ZrSi2 in Cmcm, dissolved W, rich limits set by the pure elements or spontaneous vacancies, ignoring other compounds by optB86b-vdW on r2SCAN geometries (remark: the same calculation in r2SCAN missed its lab check; this route is in doubt) → equilibrium activation energy of diffusion by Zr vacancies, from its most stable site (Zr-rich) 9.17 eV, equilibrium activation energy of diffusion by Zr vacancies, from its most stable site (Si-rich) 5.77 eV
N1 Zr1 in Fm3̄m, cubic, beryllium impurity atoms dissolved, element-rich limits at μ_i = μ_i(pure element) or where a vacancy formation energy reaches zero, other compounds neglected by optB86b-vdW on r2SCAN geometries (remark: the same calculation in r2SCAN missed its lab check) → equilibrium activation energy of diffusion by Zr vacancies, from its most stable site (Zr-rich) 7.03 eV, equilibrium activation energy of diffusion by N vacancies, from its most stable site (Zr-rich) 3.05 eV, equilibrium activation energy of diffusion by Zr vacancies, from its most stable site (N-rich) 2.96 eV, equilibrium activation energy of diffusion by N vacancies, from its most stable site (N-rich) 10.25 eV
C1 Zr1 in Fm3̄m, cubic, iron impurity atoms dissolved, element-rich limits at μ_i = μ_i(pure element) or where a vacancy formation energy reaches zero, other compounds neglected by r2SCAN (remark: this method missed its lab check; this route is in doubt) → equilibrium activation energy of diffusion by Zr vacancies, from its most stable site (Zr-rich) 9.68 eV, equilibrium activation energy of diffusion by Zr vacancies, from its most stable site (C-rich) 8.50 eV